Computed values

GaP [C2/m], neutral P interstitial, under -1% of biaxial strain in the (11-20) plane, 36-atom cell by DFT (LDA) (remark: doubtful) -> total magnetic moment per cell 0.238 μB, max. atomic spin moment ms 0.026 μB
W2MoSi6 [No. 21] by DFT-HSE06 -> calculated minimum vertical band gap 1.039 eV
rutile TiO2 [P42/mnm], neutral O interstitial, 24-atom cell, O-rich by PW91 -> energy of formation 1.89 eV
Fe2Co(010) slab [No. 69], 9.9 Å thick by DFT-PBEsol -> DOS near EF (about ±0.2 eV) 0.856 states/eV per atom, spin polarization near the Fermi level -43.69 %, max. atomic spin moment ms 2.687 μB
antifluorite sodium telluride(111) slab, 8.4 Å thick by DFT (LDA) -> EA 1.78 eV
GeZrO4(010) slab [No. 65], 10.0 Å thick by DFT-r2SCAN -> ionization potential 7.18 eV
FeB-type zirconium monogermanide(001) slab, 10.8 Å thick by AM05 -> DOS near EF (about ±0.2 eV) 0.523 states/eV per atom
AuInSe2(11-20) slab [No. 160], 6.5 Å thick by DFT-PBEsol -> ionization potential 4.96 eV
Hf2ZrSe2S4, sheet by DFT-PBEsol -> enthalpy of mixing from the two-dimensional end members Hf2ZrSe6 and Hf2ZrS6 of the same structure type -0.705 meV/atom
HfSiC2 [No. 160], gallium on the silicon site, 1 of 7 replaced by DFT-PBE (remark: doubtful: it includes the strain energy of another functional's geometry) -> ΔE_sub 1.51 eV
GaAlSb2 [Cm], (010) surface, 11.2 Å film by DFT-PBE -> mean nearest-neighbour (NN) spacing 2.768 Å, slab thickness d between the centres of the outermost atoms 9.285 Å, minimum distance between any two atoms 2.682 Å
ZrN (zirconium nitride), thin (10-10)-oriented layer, t ≈ 8 Å, outermost N atoms replaced with P by DFT-PBEsol -> mean nearest-neighbour (NN) spacing 2.316 Å, thickness d from the bottommost to the topmost atom 8.409 Å, nearest-neighbour separation between a substitutional atom and the host film 2.597 Å
Si5C, thin (11-20)-oriented layer, slab thickness ca. 7 Å, Miller indices {110} in the underlying cubic lattice, Ge substitution at the outermost Si positions by DFT-PBE -> mean nearest-neighbour (NN) spacing 2.122 Å, thickness d from the bottommost to the topmost atom 6.768 Å, nearest-neighbour separation between a substitutional atom and the host film 2.428 Å
TaTiRu2(110) slab [No. 123], 4.3 Å thick by DFT-PBEsol -> surface energy 2.47 J m-2
B3N2P [No. 156], sulfur on the phosphorus site, 1 of 4 replaced by DFT-r2SCAN -> ΔE_sub 1.26 eV
TaVO5 [No. 11], nanosheet, 2-layer stack by DFT-PBEsol -> ionization potential 8.57 eV